DFT results

Formula, Functional, VBM of InGaP2 relative to Ca3Ti2O7 [eV], CBM of InGaP2 relative to Ca3Ti2O7 [eV]
"InGaP2(112) (P-4m2) [zincblende (110)]/Ca3Ti2O7(100) (Cmc2_1), lattice match 2", r2SCAN+rVV10 with HSE06 band edges, 2.02, -0.228